The reaction Hf(NMe2)4 → HfC8H24N4(H)* (in which the surface's O-H bond parts, with what it took from the surface in brackets; Hf(NMe2)4 = tetrakis(dimethylamido)hafnium) at a full inhibitor layer of p-toluidine (bound by toluidine + OH* → C7H8N* + H2O; 4.2 per nm²), less one molecule per cell, on amorphous HfO2 with 6.7 OH/nm² (A = 1.19 nm² per cell) was studied in rev-vdW-DF2//r²SCAN+rVV10 (remark: not checked against measurements; one patch of a glass that a learned potential made), where its saddle-point energy relative to the isolated reactants equals -0.04 eV, its Ea from the adsorbed state equals 0.70 eV and its E(adsorbed products) − E(separated reactants) equals -0.71 eV. The reaction NiCp2 → C10H9Ni* + H* (by C-H scission; NiCp2 = bis(cyclopentadienyl)nickel) at a full inhibitor layer of aniline (bound by aniline → C6H6N* + ½ H2; 1.9 per nm²), less one molecule per cell, on clean Ru(0001) (A = 1.57 nm² per cell) was studied in optB88-vdW//r²SCAN+rVV10 (remark: not checked against measurements), where its E(adsorbed products) − E(separated reactants) equals -3.27 eV. Within rev-vdW-DF2//r²SCAN+rVV10, MoOCl4 adsorbed on a full inhibitor layer of 3-hexyne (bound by hexyne → C6H9* + ½ H2; 2.8 per nm²), less one molecule per cell, on pristine (100) surface of TiN (A = 1.78 nm² per cell) (remark: not checked against measurements; its electronic state is in doubt) is found to have an E_ads of the molecule (negative = bound) of -4.37 eV. Within transition-state theory on optB88-vdW//r²SCAN+rVV10, Mo(CO)6 adsorbed on a full inhibitor layer of benzenethiol (bound by PhSH → C6H5S* + ½ H2; 2.0 per nm²), less one molecule per cell, on clean Mo(110) (surface cell area 1.54 nm², p = 10 Pa) (remark: not checked against measurements; the adsorbed molecule has taken so much charge that it has all but reacted; with estimated vibrations) is found to have a log10(equilibrium coverage) of the molecularly adsorbed species at 250 °C, as a fraction of sites and with reactions neglected of 0.0. The reaction Hf(NMe2)4 → Hf(NMe2)3* + NMe2* (Hf(NMe2)4 = tetrakis(dimethylamido)hafnium) at a full inhibitor layer of acetone (bound by acetone → C3H5O* + ½ H2; 4.7 per nm²) on clean W(110) (surface cell area 1.48 nm², p = 10 Pa) was studied in transition-state theory on rev-vdW-DF2//r²SCAN+rVV10 (remark: not checked against measurements; a structure isn't fully relaxed; from a constrained structure, not a true saddle; with estimated vibrations), where its log10(k/s⁻¹) from the adsorbed state at 250 °C equals -25.5. RuO4 adsorbed on α-cristobalite SiO2(101) slab terminated with chlorine at 4.9 atoms/nm² (A = 1.63 nm² per cell) was studied in r²SCAN+rVV10, where its shortest distance from the molecule's O to the surface's Si equals 3.14 Å and its net Bader charge of the adsorbed molecule equals -0.03 e. The reaction Si(OH)(OtBu)3 → C12H27O4Si* + H* (by O-H scission; Si(OH)(OtBu)3 = tris(tert-butoxy)(hydroxy)silane) on clean Cu(111) (A = 1.48 nm² per cell) was studied in r²SCAN+rVV10 (remark: not checked against measurements), where its ΔE, separated reactants → adsorbed products, annealed surface equals -1.91 eV.